Computed values

| Crystal | Symmetry | Theory | Remark | Formation energy referenced to the Pm-3m phases of SrTiO$_3$ and SrHfO$_3$ [meV/atom] |
|---|---|---|---|---|
| Sr$_2$HfTiO$_6$ | Fm-3m | HSE03 | doubtful: it includes the strain energy of another functional's geometry | 2.242 |